Simulation summary

| compound | case | method | remark | energy of the transition state less that on the clean surface, both relative to the gas [eV] |
|---|---|---|---|---|
| reaction Rh(EtCp)(cod)* → Rh(EtCp)* + cod* on Rh(111) precovered with 5.7 NH per nm² | 1.57 nm² cell, cod: 1,5-cyclooctadiene | rev-vdW-DF2 | this method missed its lab check on clean surfaces' barriers; the barrier may be too high, as the path starts above the reactants' lowest state; DFT didn't follow the whole path; it binds differently on the clean surface; the clean surface's value is doubtful | 1.68 |
| CH3CH(CH3)OH* decomposition to CH3CH(CH2)OH* + H* over Mo(110) in the presence of coadsorbed ethylcyclopentadienyl (EtCp) at 2.3 nm⁻² | lateral cell area: 1.75 nm² | rev-vdW-DF2 | this method missed its lab check on clean surfaces' barriers; the clean surface's cell may differ in width | 0.71 |
| CH3CH2OH* → CH3CH2O* + H* step on ruthenium(0001) carrying 1.9 preadsorbed 1,3-cyclohexadiene (chd) molecules per nm² | 1.59 nm² cell, chd: 1,3-cyclohexadiene | rev-vdW-DF2 | this method missed its lab check on clean surfaces' barriers; the clean surface's cell may differ in width | -0.01 |
| the reaction Ir(Me-amd)(CO)2* → Ir(CH3NC(CH3)NCH2)(CO)2* + H* on Ir(111) precovered with 11.2 Al per nm² | 1.61 nm² cell, Me-amd: N,N'-dimethylacetamidinate | r²SCAN+rVV10//rev-vdW-DF2 | the same calculation in rev-vdW-DF2 missed its lab check on clean surfaces' barriers; the barrier may be far too high, as the path may not begin at the reactant's lowest pose; the search may have missed a lower arrangement of the layer; only an estimate, as no saddle converged; it binds differently on the clean surface | 0.46 |